1. trigonal LN, neutral niobium on the lithium site (Nb_Li), simulation box of 40 atoms: r²SCAN mean outward displacement of first-shell atoms from the defect site -0.001 Å, largest displacement magnitude among host-lattice atoms 0.131 Å
2. orthorhombic Ge2Si5 [Imm2, orthorhombic], substitutional phosphorus on the germanium site (P_Ge) (site 4 of 4), 1-in-8 replacement: r²SCAN ΔE_sub 0.33 eV
3. trigonal ordered HgS0.5Se0.5 [P3m1, trigonal], neutral vacant selenium site (Va_Se), simulation box of 36 atoms: PBE mean outward displacement of first-shell atoms from the defect site 0.537 Å, largest displacement magnitude among host-lattice atoms 0.579 Å
4. L21 TiAlCo2: RPBE (remark: doubtful) average volume per atom 12.7 Å³ per atom
5. triclinic Mg5Zn2O7 [P-1, triclinic], neutral hydrogen interstitial (H_i), 28-atom host supercell, chemical potentials taken from the elemental phases: PBE E_form 2.95 eV
6. ZrOSe [P4/nmm]: PET-OMat-S (machine-learned potential) average volume per atom 15.2 Å³ per atom
7. L12 AuCu3 [Pm-3m, cubic], (111)-oriented surface, 4.3 Å slab: PBEsol mean NN distance 2.571 Å, slab thickness between the outermost nuclei 2.341 Å, min. internuclear distance 2.547 Å
8. SrGaAl2Si [P-3m1], Au substituting for Ga, 1 in 8: PBE ΔE_sub -0.73 eV
9. Mg2ZnO3, (001) film, about 9 Å thick ({110} on the underlying cubic axes), with Ca for the outermost Mg: PBE+rVV10L VBM depth below vacuum 2.97 eV
10. NiAs-type CrSb [P63/mmc]: LDA total magnetic moment per atom 1.35 μB/atom
11. monoclinic ordered In0.25Al0.375Ga0.375As [C2, monoclinic]: r²SCAN theoretical density 4.807 g/cc, mean NN distance 2.475 Å, unit cell dimension a 11.55 Å, unit cell dimension b 11.58 Å, length of lattice vector c 8.167 Å, conventional-cell β 134.9 deg
12. rhombohedral LiNiOS [R3m, rhombohedral], (11-20)-oriented surface, 4.6 Å slab: PBE surface formation energy 0.83 J m⁻²